We ran r2SCAN on Ca4H5(NH)(NH2) (space group Cm) and found that its volume is 12 Å³ per atom.
We ran HSEsol on K24Bi7AuCl48 (space group P-1, No. 2) and found that its volume is 31 Å³ per atom.
We ran r2SCAN+rVV10 on Sr5Te2S3 (space group R-3m) and found that its volume is 31 Å³ per atom.
We ran PBEsol on Na2Sn2(SO4)3 (space group I2_13, No. 199) and found that its volume is 14 Å³ per atom.